Within r2SCAN meta-GGA, Fe on the Al site (Fe_Al) (site 1 of 2) in tetragonal RhNiAl2 (P4/mmm, No. 123) (1 in every 12 substituted) is found to have a lattice constant a of 4.013 Å, a lattice constant c of 9.399 Å, a mean distance from the doped site to its 14 nearest neighbours of 2.716 Å and a change in volume per atom of -0.064 %.

hexagonal BaIrO3(10-10) surface (P6_3mc, No. 186) (14.8 Å thick film) was studied in DFT (PBEsol), where its work function equals 2.88 eV.

Within r2SCAN meta-GGA, zircon-type LuCrO4 is found to have an energy of formation of -2.80 eV/atom.

Within optB86b-vdW, Pb on the Ga site (Pb_Ga) in hexagonal BaIrGa2 (P6_3/mmc, No. 194) (1 in every 16 substituted) is found to have a density of states within about 0.4 eV of the Fermi level of 0.667 states/eV per atom.

Within GW (G0W0 from r2SCAN), a neutral Mg interstitial (Mg_i) in monoclinic MgV2O6 (C2/m, No. 12) (27-atom supercell) is found to have a calculated widest gap near the Fermi level of 3.008 eV and a calculated gap between filled and empty levels of 1.264 eV.

tetragonal CaNiAgGe(100) surface (P4/nmm, No. 129) (5.9 Å thick film) was studied in HSE06 hybrid DFT, where its work function equals 3.05 eV.

Within HISS, hexagonal Ca6NiAs2 (P-62m, No. 189) is found to have a calculated band gap of 0.00 eV.

Within r2SCAN+rVV10, tetragonal Nb4VMn5(110) surface (P4/mmm, No. 123) (4.2 Å thick film) (remark: doubtful) is found to have a work function of 4.44 eV.

Within r2SCAN+rVV10, Bi substituting for Pb (next to 1 S and 5 Se) in Pb2SeS (P4/nmm) (1 in 16) (remark: doubtful) is found to have a substitution energy of 0.82 eV.

Within r2SCAN meta-GGA, orthorhombic HgS(100) surface (Pmmn, No. 59) (6.3 Å thick film) is found to have an ionization energy of 6.03 eV. Experiment gives HgS (phase not stated) an ionisation energy of 5.9 eV (photoelectric threshold).

hexagonal ordered Ba0.5Ca0.5S(11-20) surface (P6_3/mmc, No. 194) (4.2 Å thick film) was studied in DFT (PBEsol), where its ionization energy equals 4.00 eV.

Within r2SCAN+D3(BJ), Te substituting for Se (site 1 of 7) in ZrSn3SSe7 (P1) (1 in 14) is found to have a substitution energy of 0.66 eV.

Within r2SCAN meta-GGA, a neutral vacancy on the Al sublattice (V_Al) (5-fold site) in tetragonal LaAg2Al2 (P4/nmm, No. 129) (40-atom supercell) is found to have a mean outward shift of the defect site's first shell of neighbours of -0.051 Å and a largest shift of a host atom of 0.087 Å.

Within EAM (force field), hexagonal Ag3Cu(0001) surface (P6_3/mmc, No. 194) (9.1 Å thick film) is found to have a surface energy of 0.90 J/m2.

monoclinic Zr2Te (C2/m, No. 12) was studied in vdW-DF3-opt1, where its density of states within about 0.4 eV of the Fermi level equals 0.851 states/eV per atom.

rhombohedral Sc3Zr2N4(10-11) surface (R-3m, No. 166) (5.5 Å thick film) was studied in DFT (PBEsol), where its surface energy equals 2.73 J/m2.